Task: estimate the PBEsol result for a (100) slab of MnNi4Ge (No. 12) (3.7 Å film).
Answer: vacuum work function 4.42 eV

Q: What does r2SCAN give for a (10-11) slab of La2Pd6In (No. 164) (11.6 Å film)?
A: The vacuum work function is 2.76 eV.

Task: estimate the r2SCAN result for a (11-20) slab of ScZrPSe (No. 160) (5.5 Å film).
Answer: vacuum work function 3.58 eV

Q: What does r2SCAN give for a (101) slab of CoAu5 (No. 123) (11.1 Å film)?
A: The vacuum work function is 5.05 eV.

Q: What does HSE06 give for a (100) slab of UNi2P2 (No. 139) (7.4 Å film)?
A: The vacuum work function is 3.75 eV.

Q: What does SOGGA give for a (101) slab of Hf4NiAl (No. 124) (6.1 Å film)?
A: The vacuum work function is 3.81 eV.

Q: What does HSE06 give for the (11-20) surface of SrLaAg2Ge2 (P-3m1) (6.8 Å film)?
A: The vacuum work function is 3.74 eV.

Q: What does r2SCAN give for a (11-20) slab of Hf2CBi (No. 194) (5.1 Å film)?
A: The vacuum work function is 3.99 eV.